First-principles data

formula, symmetry, system, theory, remark, result
wurtzite AlN, P63mc, "Sc on Al's site next to a vacancy of Al, charge -1, spin 1, about Cs symmetry, nucleus: Sc with 5 N at 1.96 to 2.73 Å, part of the defect, 4.32 Å from the atom with the most spin", hybrid DFT (HSE06), -, net spin on the atom (in its Voronoi cell) 0.004 electrons; net p spin on the atom (in its PAW sphere) 0.001 electrons; net d spin on the atom (in its PAW sphere) 0.004 electrons
IGZO, P2/m, "W_In-O_i pair, ordered cation arrangement, at the In site with 6 O nearest neighbours, mean distance 2.19 Å, net magnetization 1 μB in charge state +2 and 0 μB in charge state +1, metastable structure in charge state +2", hybrid DFT (HSE06), one charge is never the lowest (negative U); such energies were too low in their lab check, vertical emission energy if radiative (electron capture at charge +2) 0.80 eV; vertical photoionization energy (hole release from charge +2) 2.22 eV
a bilayer of ZrSSe (S-Zr-Se from the bottom) on HfSe2 in AbC BaC stacking, -, "sites lettered from the bottom, anions in capitals, strained to a common lattice", HSE06-D3(BJ) on r²SCAN+rVV10 geometries, "not checked against measurements; sensitive to the layer spacing, which this method didn't relax", energy relative to AbC AcB stacking -2.58 meV per unit cell
"H_i near the SiO2/Si0.5Ge0.5(001) interface, Si0.5Ge0.5 strained to Si", -, "1.1 Å from interface 2 in a-SiO2, bonded to 2 Si for q = +1 and to 1 Si for q = -1", hybrid DFT (HSE06), one site in one model; its rebonding leaves an atom further out short of a bond; its depth differs with its charge; this method missed its lab check; includes rebonding, vertical level above valence band of Si0.5Ge0.5 (charge 0 to +1) -0.15 eV; relaxation energy after the vertical transition (charge 0 to +1) 0.32 eV; mass-weighted displacement ΔQ between the charge states (+1/0) 7.0 amu^½ Å
anatase titanium dioxide, -, "Ni_Ti, charge -2, spin 1, about D2d symmetry, nucleus: Ti with 6 O at 1.86 to 2.03 Å, 2.99 Å from the atom with the most spin, mean of 4 alike", hybrid DFT (HSE06), -, net spin on the atom (in its Voronoi cell) 0.001 electrons; net d spin on the atom (in its PAW sphere) 0.001 electrons
ruthenium, P63/mmc, "ordered alloy with Ag substituting for 1 of 16 Ru atoms, Ru15Ag (P-6m2), uncharged cell, stretched in the [0001] direction with all other strains free to relax", DFT (r2SCAN), "run without spin, though a magnetic state lies lower at the highest stress", strain energy (at 1% tensile strain) 2.1 meV/atom; strain energy (at 2.5% tensile strain) 12.8 meV/atom; strain energy (at 5% tensile strain) 48.4 meV/atom; strain energy (at 7.5% tensile strain) 101.1 meV/atom; strain energy (at 8.8% tensile strain) 131.4 meV/atom; strain energy (at 10% tensile strain) 162.9 meV/atom
alpha-quartz silica, -, "Zr_Si-V_O pair, total magnetic moment 1 μB for q = +1 and 0 μB for q = 0", HISS, one charge is never the lowest (negative U); such values missed their lab check, "relaxation energy (charge +1, from the geometry of charge 0) 1.52 eV; Huang Rhys factor (charge +1, from the geometry of charge 0) 34; effective phonon energy (charge +1, along the +1/0 configuration coordinate) 37 meV; relaxation energy (charge 0, from the geometry of charge +1) 1.66 eV; Huang Rhys factor (charge 0, from the geometry of charge +1) 31; effective phonon energy (charge 0, along the +1/0 configuration coordinate) 46 meV"
amorphous In-Ga-Zn oxide (In:Ga:Zn = 2:3:1), -, "In atom (bonded to 5 O; 3.94 Å from the defect) at interstitial H (charge +1; as a hydroxyl; nearest metals Ga at 2.6 Å, Ga at 2.6 Å, In at 2.7 Å, Zn at 2.8 Å and Ga at 2.8 Å)", DFT (r2SCAN), "such values missed their lab check, which had only other elements; a learned potential made the glass; includes a lasting rearrangement of the glass", quadrupole coupling C_Q of ¹¹⁵In -312 MHz; field-gradient asymmetry η 0.55
amorphous In-Ga oxide (In:Ga = 2:1), -, "O atom (bonded to 2 In and 1 Ga; 3.88 Å from the defect) at an O vacancy holding two H (charge +2; as one H on metal and a hydroxyl; the missing O was bonded to 1 In and 2 Ga; nearest metals Ga at 1.8 Å, Ga at 2.0 Å, In at 2.6 Å, In at 3.3 Å and In at 3.3 Å)", DFT (r2SCAN), such values missed their lab check; a learned potential made the glass; includes a lasting rearrangement of the glass, quadrupole coupling C_Q of ¹⁷O 5.95 MHz; field-gradient asymmetry η 0.06
"Ge(100)-(2×1) with every dimer capped by one OH and one H, the OH groups aligned on one side of the row", -, "Cl atom (in Cl3Zr; bonded to Zr; one of 3 alike) of the adsorbed product of the step O-H* + ZrCl4 → O-ZrCl3* + HCl, surface concentration Γ = 0.78 nm⁻²", r²SCAN ΔSCF on r²SCAN+rVV10 geometries, "its lab check passed, but had no case like this; the product may have lower forms", "core-level Cl 2p3/2 binding energy (from the vacuum level of the adsorbate-free surface, calibrated to one measured line) 202.87 eV"
bare GaAs(110), -, "reaction PH3(g) → PH2* + H* (dissociative adsorption; PH2 goes to the Ga atom and H to the Sb atom) at two bonded surface atoms (bare Ga and bare Sb), surface cell area 1.35 nm²", ωB97M-V//r²SCAN+rVV10, r2SCAN+rVV10 missed its lab check on barriers, activation barrier (from the adsorbed state) 1.75 eV; transition-state energy (relative to the separated reactants) 0.98 eV; reverse barrier 0.86 eV
a-GaZnO (Ga:Zn = 1:1), -, "Zn atom (bonded to 4 O; 3.86 Å from the defect) at interstitial H (charge -1; as a hydroxyl; nearest metals Zn at 2.2 Å, Zn at 2.3 Å, Zn at 2.4 Å, Zn at 2.5 Å and Zn at 2.8 Å)", DFT (r2SCAN), such values missed their lab check; a learned potential made the glass; metals trap two of the electrons; includes a lasting rearrangement of the glass, quadrupole coupling C_Q of ⁶⁷Zn -17.9 MHz; field-gradient asymmetry η 0.18
interstitially incorporated Rh in amorphous Sc2O3, -, "net charge +3, mean of per-cell minimum-energy sites", DFT (r2SCAN), this method missed its lab check; a learned potential made the glass, distance from Rh to its nearest atom 2.00 Å
alpha-quartz germanium dioxide, P3121, "V_Ge, net spin moment: 1 μB for charge -1, 0 μB for charge -2, metastable defect configuration for charge -1", DFT (r2SCAN), one charge is never the lowest (negative U); such energies were too low in their lab check, vertical emission energy if radiative (electron capture at charge -1) 0.21 eV; vertical photoionization energy (hole release from charge -1) 4.01 eV
bare GaAs(111)A(2×2) slab, -, "neutral Mg atom on Ga's site, surface cell area 1.66 nm²", RPBE//r²SCAN+rVV10, r2SCAN+rVV10 missed its lab check; a carrier lies partly on the slab's underside, segregation energy from the fifth atomic layer to the top atomic layer (negative if favourable) -0.13 eV; segregation energy from the fifth atomic layer to the third atomic layer (negative if favourable) -0.17 eV
"zinc blende ZnS(110), unpassivated", -, "etch step CH3Cl(g) → CH3 (on 1 S) + Cl (on 1 Zn) (CH3Cl breaking its C-Cl bond), surface unit cell of 1.22 nm²", ωB97M-V//r²SCAN+rVV10, not checked against measurements, activation barrier (from the adsorbed state) 1.24 eV; transition-state energy (relative to the separated reactants) 0.65 eV; reverse barrier 1.21 eV; overall barrier (largest rise from any state to a later one) 1.24 eV
subsurface interstitial H under the Si/Ti-terminated TiSi(210) surface, -, "axes b < c < a, 1.0 H atoms/nm², most stable site 2.15 to 4.3 Å deep", rev-vdW-DF2, -, largest displacement of a host atom 0.08 Å; strain energy of the host lattice 0.08 eV
gaseous GeCl2(OtBu), -, name: (tert-butoxo)dichlorogermanium, G0W0@ωB97X-D3(BJ)//ωB97X-D3(BJ), not checked against measurements, "binding energy of occupied level 7 (counted from the highest, with levels of like energy grouped) 12.0 eV; binding energy of occupied level 8 (counted from the highest, with levels of like energy grouped) 12.2 eV; binding energy of occupied level 9 (counted from the highest, with levels of like energy grouped) 12.4 eV; binding energy of occupied level 10 (counted from the highest, with levels of like energy grouped) 12.7 eV; binding energy of occupied level 11 (counted from the highest, with levels of like energy grouped) 13.0 eV; binding energy of occupied level 12 (counted from the highest, with levels of like energy grouped) 13.4 eV"
"TiN(100) with 3 Cl substituted for each N at 2.8 per nm², from the bare surface", -, "recoil ejection of TiCl from the surface, outward-normal kick to the whole TiCl group incl. shared ligands, 1 Ti-N, 3 Ti-Cl and 1 Cl-Ti bonds to the surface, Ti 0.48 Å below the highest atom, 0.71 nm² cell, 0 K", r²SCAN molecular dynamics, not checked against measurements, outward kinetic energy left to the TiCl once it has escaped (estimated after a recoil of 10.74 eV) 0.70 eV; outward kinetic energy left to the TiCl once it has escaped (estimated after a recoil of 11.19 eV) 1.53 eV
breaking of the Al-O bond by H3PO4(aq) in aluminum silicate modeled as the cluster Al(OH)2(H2O)-OSi(OH)3, -, "3 additional explicit water molecules, 1 M etchant, pathway in which the metal first binds the incoming group", ωB97M-V/SMD//B3LYP-D4, "this method missed its lab check; the change with temperature is unreliable; the metal has fewer neighbors than in many solids, so may react far more easily than its film; the metal may hold too few waters; ωB97M-V's barriers on metals are below measured ones; forms with a further bridge, which can be much lower, were left out", "log10 of the Eyring rate per bond in s⁻¹ (80 °C, 1 mol/L of etchant) 6.1"
clean (111) surface of Cu2O, -, "S atom (in CH3O3S; bonded to 3 O and C; accepting an H bond from O) of reacted MeSO3H (split into CH3O3S (on Cu) and H (on O)), surface concentration Γ = 0.81 nm⁻²", r²SCAN ΔSCF on r²SCAN+rVV10 geometries, "its lab check passed, but had no case like this; another termination may be more stable; the surface is metastable, as it has a lower form; includes a rearrangement of the slab; other products may be lower; less sure, as electrons probably drifted into a level that the hole pulls down", "core-level S 2p3/2 binding energy (from the vacuum level of the adsorbate-free surface, calibrated to one measured line) 173.23 eV"
hydroxylated α-Al2O3(0001) termination with 15.3 μ-OH/nm², -, "C atom (in a molecule with no bond to the surface; bonded to 3 H and O; one of 3 alike) of intact adsorbed SiPh(OMe)3, surface concentration Γ = 0.73 nm⁻²", r²SCAN ΔSCF on r²SCAN+rVV10 geometries, "its lab check passed, but had no case like this", "core-level C 1s binding energy (from the vacuum level of the adsorbate-free surface, calibrated to one measured line) 291.53 eV"
gas-phase addition W((CH3)3CN)2(N(CH3)2)2 + SiH2Cl2 → W(SiH2ClNC(CH3)3)((CH3)3CN)(N(CH3)2)2Cl, -, -, r²SCAN-D4//ωB97X-D3(BJ), not checked against measurements, "activation enthalpy at 298 K (from separated reactants, singlet path) 25.0 kJ/mol"
β-Si3N4(0001) with 6.0 NH2 and 6.0 NH per nm² and a NH2-for-Cl exchange density of 6.0 nm⁻², -, "one impact of a neutral 50 eV Ar atom, normal incidence at 0 K, aimed 0.1 Å off the highest Si, the path missing an Cl 1.7 Å above the top by 1.00 Å and an Si 0.1 Å below the top by 0.10 Å", r²SCAN molecular dynamics, "one trajectory, not a mean", greatest recoil energy of any of the slab's N atoms 3.26 eV; greatest recoil energy of any of the slab's H atoms 1.75 eV; greatest recoil energy of any of the slab's Cl atoms 19.12 eV
CuAu-I Ga0.5Al0.5As, -, "Ni_Al, atomically ordered alloy", r²SCAN with HSE06 band edges, "unreliable, as a larger cell changes the relaxation energy greatly; this method missed its lab check on levels", relaxation energy (electron capture at charge 0) 0.06 eV
monoclinic HfO2, P21/c, "N on O's site next to Sc on Hf's site, charge -1, spin 1/2, on the O site with 4 Hf at a mean 2.20 Å, about C1 symmetry, nucleus: N with 3 Hf at 2.13 to 2.19 Å and 1 Sc at 2.53 Å, part of the defect and with the most spin", r²SCAN on HSE06 geometries, this charge is never the stable one, quadrupole coupling eQVzz/h of ¹⁴N 6.05 MHz; net spin on the atom (in its Voronoi cell) 0.779 electrons
"MFM capacitor at V = 0 (film: Pca21 HfO2 (001), both electrodes: TaN (111) with Ta termination)", -, "abrupt monodomain MFM stack, ferroelectric of 8 cation layers, rs-TaN strained to its lattice, P with respect to cubic fluorite", TASK on r²SCAN+rVV10 geometries, not checked against measurements; an electrode reconstructed, out-of-plane electric field in the film (negative if it opposes the polarization) 5.2 MV/cm
Ni on the Al site at the (112)[1-10] symmetric tilt grain boundary of θ-CuAl2, -, boundary loaded with 1.21 solute atoms per nm², RPBE, not checked against measurements; may include another fault beside the boundary; a lower structure may exist, segregation energy from the same sort of site in bulk CuAl2 (negative if bound) (most stable site) -0.96 eV
non-crystalline In–Ga–Zn oxide with [In]:[Ga]:[Zn] = 3:1:1, -, "Zn atom (bonded to 4 O; 2.42 Å from the defect) at an O vacancy with one H 2.7 Å away (charge -1; as H on metal; the missing O was bonded to 2 In and 1 Ga; the metals nearest to the vacant site are In at 1.5 Å, Ga at 1.7 Å, In at 2.9 Å, Zn at 3.2 Å and In at 3.3 Å)", DFT (r2SCAN), "such values missed their lab check; a learned potential made the glass; metals trap two of the electrons, and in HSE06 such forms are almost never as stable as charge +1; includes a lasting rearrangement of the glass; the sign means little, as η is near 1", quadrupole coupling C_Q of ⁶⁷Zn 17.8 MHz; field-gradient asymmetry η 0.96
free-standing (100) slab of polar orthorhombic (Pca21) Hf0.5Zr0.5O2 with 6 cation layers, -, "P along the c axis, layer-ordered Hf/Zr with one cation species per plane, (1×2) in-plane cell, bare surfaces, 1 Ca on Hf sites and 1 O vacancy per 51 Å², dopants at the film centre", r²SCAN on r²SCAN+rVV10 geometries, not checked against measurements; the doped film is only metastable; includes a rearrangement of a face; its sign can depend on which middle layer the dopants took, change on doping in the vacuum-level step (face with the higher vacuum level before doping minus face with the lower vacuum level before doping) -0.22 eV
4H-SiC, P63mc, "interstitial Rh, 4H polytype, charge +1, spin 1, about C3v symmetry, nucleus: Si with 4 C at 1.88 to 1.89 Å, 3.78 Å from the atom with the most spin, mean of 3 alike", PBEsol on HSE06 geometries, the ground state is unsure; the isotropic part lacks core polarization, isotropic ²⁹Si hyperfine coupling a -14.2 MHz; axial ²⁹Si hyperfine coupling b (A∥ = a + 2b) -0.97 MHz
pristine Al(111), -, "ordered monolayer of the phosphonic acid C12H27O3P (R-PO(OH)2 → RPO3H* + ½ H2, R = dodecyl), areal density 4.15 nm⁻², 2-molecule supercell", BEEF-vdW on rev-vdW-DF2 geometries, not checked against measurements; a thicker slab binds a little more weakly, "reaction energy per molecule (from the uncoated surface and the gas, negative if favourable) -2.97 eV"